Task: estimate the LAK on r2SCAN geometries result for an O atom (bonded to 2 Ga and 2 Zn; 3.91 Å from the defect) at an O vacancy (charge +2; the missing O was bonded to 1 Ga and 2 Zn; nearest metals Zn at 2.4 Å, Zn at 2.5 Å, Ga at 2.7 Å, In at 2.9 Å and Ga at 3.4 Å) in In-Ga-Zn oxide (amorphous, 5:1:3 metal atomic ratio) (remark: such values missed their lab check; a learned potential made the glass).
Answer: ¹⁷O NMR quadrupolar coupling parameter C_Q 3.24 MHz

Q: What does ωB97M-V//r2SCAN+rVV10 give for H2S on rutile GeO2(110) with a fluorinated surface of 5.6 terminal and 5.6 bridging F per nm² (molecularly adsorbed at 0.93 per nm²) (remark: not checked against measurements; depends on the slab's thickness)?
A: The ΔE_ads (negative means binding) is -0.24 eV.